First-principles data

r2SCAN ΔSCF gives Nb_W in 2H-WSe2 (2H polytype, at the measured lattice, charge -1, atom: W with 6 Se at 2.52 to 2.53 Å, 3.3 Å from the defect) (remark: such values missed their lab check, which had only other elements) a W 4f core-level shift relative to the perfect crystal of -0.44 eV, an initial-state W 4f binding-energy shift with respect to the pristine crystal of -0.44 eV and a final-state contribution to the W 4f core-level shift relative to the perfect crystal of 0.00 eV.